Calculated properties

ZrRuC (P-62m) (-1.2% biaxial strain in the (11-20) plane) was studied in DFT-r2SCAN, where its density of states within about 0.2 eV of the Fermi energy equals 0.486 states/eV per atom.
Within DFT-PBE, Ni$_{3}$Cu$_{3}$Sn$_{2}$ (Pm) (-1.5% biaxial strain in the (001) plane) is found to have a density of states within about 0.2 eV of the Fermi energy of 0.494 states/eV per atom, an elastic strain energy of 3.890 meV per atom and an average of the two in-plane principal stresses (tension taken as positive) of -2.885 GPa.
Within DFT (LDA), PtPbSeTe (P4/mmm) is found to have a density of states within about 0.2 eV of the Fermi energy of 0.440 states/eV per atom.
Within DFT (LDA), TaPbSe$_{2}$ (P$\bar{6}$m2) (-3% uniaxial strain along [11-20], other dimensions held) is found to have a density of states within about 0.2 eV of the Fermi energy of 0.399 states/eV per atom, an average Fermi velocity of 5.034 10⁵ m/s and a uniaxial stress (tension positive) of -4.872 GPa.
TiVO$_{4}$ (I$\bar{4}$m2) (started as F222) was studied in DFT-PBE, where its density of states within about 0.2 eV of the Fermi energy equals 0.547 states/eV per atom, its spin polarisation near the Fermi level equals 95.24 %, its largest local spin magnetic moment μ$_{spin}$ equals 0.786 μ_B and its ΔE (vs. I$\bar{4}$m2 phase) equals 0.00 meV per atom.
Within rev-vdW-DF2, TaW5Mo2 (Pm) (+2% biaxial strain in the (010) plane, other dimensions held) is found to have a density of states within about 0.2 eV of the Fermi energy of 0.442 states/eV per atom.
An isolated sheet of VS$_{2}$ (-3% uniaxial strain in its plane, at right angles to a shortest lattice vector) was studied in RPBE, where its density of states within about 0.2 eV of the Fermi energy equals 0.338 states/eV per atom, its spin polarisation near the Fermi level equals -1.50 % and its largest local spin magnetic moment μ$_{spin}$ equals 0.844 μ_B.
Within DFT-r2SCAN, a sheet of WReSe4 (+2.4% biaxial strain in its plane) is found to have a density of states within about 0.2 eV of the Fermi energy of 0.314 states/eV per atom, an elastic strain energy of 15.08 meV per atom and an average in-plane stress (tensile positive) of 3.064 N/m.
Within DFT-r2SCAN, MoRu2Ni2Al4 (P3m1) is found to have a density of states within about 0.2 eV of the Fermi energy of 0.701 states/eV per atom.
Within DFT (LDA), CaCdZnSb$_{2}$ (P3m1) (+2% biaxial strain in the (0001) plane) is found to have a density of states within about 0.2 eV of the Fermi energy of 0.065 states/eV per atom.
Within TPSS, WSi$_{2}$C$_{3}$ (P3m1) is found to have a density of states within about 0.2 eV of the Fermi energy of 0.277 states/eV per atom.
purple plague (AuAl$_{2}$) was studied in DFT (LDA), where its density of states within about 0.2 eV of the Fermi energy equals 0.297 states/eV per atom and its average Fermi velocity equals 11.04 10⁵ m/s.
Within revPBE, an isolated sheet of SrHfTe$_{6}$ (+4% biaxial strain in its plane) is found to have a density of states within about 0.2 eV of the Fermi energy of 0.481 states/eV per atom.
MnFeGe (P63/mmc) was studied in DFT (LDA), where its density of states within about 0.2 eV of the Fermi energy equals 0.789 states/eV per atom, its spin polarisation near the Fermi level equals 3.64 % and its largest local spin magnetic moment μ$_{spin}$ equals 2.012 μ_B.
Within DFT-PBEsol, PtPdCo2 (C2/m) is found to have a density of states within about 0.2 eV of the Fermi energy of 1.080 states/eV per atom, an average Fermi velocity of 3.170 10⁵ m/s, a spin polarisation near the Fermi level of -68.87 % and a largest local spin magnetic moment μ$_{spin}$ of 1.868 μ_B.
Within rSCAN, TiAl (P4/nmm) (-1% uniaxial strain along [100]) is found to have a density of states within about 0.2 eV of the Fermi energy of 0.889 states/eV per atom, an average Fermi velocity of 2.676 10⁵ m/s, an elastic strain energy of 0.777 meV per atom and a uniaxial stress (tension positive) of -1.672 GPa.